First-principles data

compound & functional & remark & calculated insulator bandgap E$_{g}$ [eV] \\
\hline
amorphous Ta0.6Ti0.4O1.67N0.42 on GaN & dielectric-dependent PBE0 & a learned potential made the glass & 4.100 \\
amorphous Al0.6Zr0.4O1.7 on Si & dielectric-dependent PBE0 & a learned potential made the glass; this method failed its lab check & 6.637 \\
GaN covered by Al$_{0.9}$Hf$_{0.1}$O$_{1.55}$ & dielectric-dependent PBE0 & a learned potential made the glass & 7.106 \\
GaN covered by Sm$_{0.9}$Nb$_{0.1}$O$_{1.16}$N$_{0.29}$ & dielectric-dependent PBE0 & a learned potential made the glass; 4f levels left out & 3.855 \\
GaN covered by Si$_{0.7}$Hf$_{0.3}$O$_{2}$ & dielectric-dependent PBE0 & a learned potential made the glass & 8.446 \\
GaN covered by Si$_{0.9}$Zr$_{0.1}$O$_{2}$ & dielectric-dependent PBE0 & a learned potential made the glass & 9.391 \\
amorphous B2Hf2O7 on InAs & dielectric-dependent PBE0 & a learned potential made the glass; this method failed its lab check & 7.323 \\
amorphous Hf0.7Y0.3O1.35N0.34 on GaN & dielectric-dependent PBE0 & a learned potential made the glass & 4.645 \\